Simulation summary

Within HSE06, monoclinic CaSi2O5 is found to have a theoretical band gap of 6.96 eV.
Ba10Au5Al(100) surface [Fmm2] was studied in r2SCAN, where its surface energy equals 0.39 J/m².
Ta2W3Ge2Si8 [I4/mmm] was studied in r²SCAN+rVV10, with independent particles, where its film's extinction coefficient k at 365 nm equals 2.59 and its film's refractive index n at 365 nm equals 3.97.
CuCoO2 delafossite was studied in r2SCAN, where its bulk modulus equals 206 GPa.